First-principles data

Within HSE06, a freestanding sheet of CoPt3Se8 (R-3m) (layer count 2) is found to have a work function of 5.90 eV.
Within PBEsol, the (10-10) surface of RuIr2Co2 (P-3m1) (4.6 Å film) is found to have a work function of 4.83 eV.
Within r2SCAN, a RhCo(001) slab (C2/m) (17.3 Å thick) (remark: doubtful) is found to have a work function of 4.55 eV.
Within PBEsol, the (110) face of platinum dibismuthide (PtBi2) (Pnnm) (8.6 Å thick) is found to have a work function of 4.23 eV.
a LaNi4Si2(101) slab (I4/mcm) (10.3 Å thick) was studied in r2SCAN+rVV10, where its work function equals 3.42 eV.
a BaZn2AsSb(100) slab (P4/nmm) (4.8 Å thick) was studied in optB88-vdW, where its work function equals 4.02 eV.
a Ti3Nb(010) slab (Amm2) (9.5 Å thick) was studied in HSE06, where its work function equals 3.24 eV.
Within MVS, a B4PAs2Sb(11-20) slab (R3m) (5.1 Å thick) (remark: doubtful) is found to have a work function of 5.53 eV.
Within LDA, a (10-11)-oriented slab of PtAg (t_film ≈ 9 Å, surface ∥ parent {20-21}_hex, Zn replacing the outermost Ag) is found to have a work function of 4.65 eV.
Within rVV10, the (010) surface of Sc3NiZn2 (Cmmm) (13.7 Å film) is found to have a work function of 4.10 eV.
a MgY2Ag(110) slab (P4/mmm) (13.0 Å thick) was studied in PBEsol, where its work function equals 3.56 eV.
Within r2SCAN, a (100) film of Ta2NbAl2 (about 14 Å thick (on the ordered crystal's own axes), with Ga for the outermost Al) is found to have a work function of 4.41 eV.
The (110) surface of ScHfP2 (I41/amd) (9.2 Å film) was studied in r2SCAN, where its work function equals 3.79 eV.
Within PBEsol, a Fe7Ni3(100) slab (C2/m) (12.6 Å thick) is found to have a work function of 4.44 eV.
The (001) surface of AgZn4 (Immm) (13.6 Å film) was studied in MGGAC, where its work function equals 4.18 eV.
a Sc2ZnN(001) slab (Cmcm) (13.3 Å thick) was studied in PBEsol, where its work function equals 3.57 eV.